DFT results

Zn3PbSe4 [Pm-3m, cubic]; TASK; density of states within about 0.4 eV of the Fermi energy 0.128 states/eV per atom
Ti8Mo4Ni3Rh [Pm-3m]; DFT (PBEsol); density of states within about 0.4 eV of the Fermi energy 0.620 states/eV per atom; mixing enthalpy with respect to Fm-3m Ti2MoNi and Fm-3m Ti2MoRh -4.186 meV/atom